{"compound": "(2×1)-reconstructed Si(100) surface with each dimer atom capped by a single H", "system": "etch step (*O)(*Si)(*SiH)SiF + HF(g) + H2O(g) → (*Si)(*SiH)SiF2···*OH + H2O(g) (HF adding across the Si-O back bond, with H2O as the proton's relay; O inserted in one of its back bonds), 1.18 nm² surface cell", "method": "r2SCAN+rVV10", "remark": "not checked against measurements; a better way to the gas may need less", "desorption energy of the gas-phase product [eV]": 0.79}